## dried amorphous SiO2 surface with strained, exposed Si and a free OH density of 1.4 nm⁻², C atom (bonded to 2 H, N and C) of intact adsorbed (3-aminopropyl)triethoxysilane, coverage 0.69 per nm²
HSE06 ΔSCF on r2SCAN+rVV10 geometries results
remark: not checked against measurements; one small patch, and a learned potential made the glass; the surface is metastable, as it has a lower form
core-level C 1s binding-energy shift (relative to C bonded to 2 H, N and C in gaseous APTES): 1.47 eV

## α-Al2O3 (0001) (hydroxylated, bridging OH: 15.3 nm⁻²), C atom (in a molecule with no bond to the surface; bonded to 3 H and Al; one of 3 alike) of intact adsorbed Al2Me6, coverage 0.73 per nm²
r2SCAN ΔSCF on r2SCAN+rVV10 geometries results
remark: not checked against measurements; partly dissociated, with a bond stretched by over 18%
core-level C 1s binding-energy shift (relative to C bonded to 3 H and Al in gaseous Al2Me6): -1.81 eV
initial-state part of the C 1s shift (relative to C bonded to 3 H and Al in gaseous Al2Me6): -0.93 eV
final-state (screening) part of the C 1s shift (relative to C bonded to 3 H and Al in gaseous Al2Me6): -0.88 eV

## clean β-Si3N4(0001) surface, C atom (in C4H9Si; bonded to 3 H and Si) of reacted SiMe4 (split into C4H9Si (on Si) and 3 × H (on N)), coverage 0.67 per nm²
HSE06 ΔSCF on r2SCAN+rVV10 geometries results
remark: not checked against measurements; the surface is metastable, as it has a lower form; other products may be lower
core-level C 1s binding-energy shift (relative to C bonded to 3 H and Si in gaseous SiMe4): 0.08 eV

## hydroxylated (-111) surface of monoclinic HfO2 with 2.3 terminal and 2.3 bridging OH groups per nm², C atom (in C5HF6O2; bonded to 3 F and C; one of 2 alike) of reacted hexafluoroacetylacetone (enol) (split into C5HF6O2 (on Hf) and H (on O)), coverage 0.76 per nm²
HSE06 ΔSCF on r2SCAN+rVV10 geometries results
remark: not checked against measurements; other products may be lower
core-level shift of C 1s with respect to the C bonded to 3 F and C in gaseous hexafluoroacetylacetone, averaged over 2 such atoms: -1.35 eV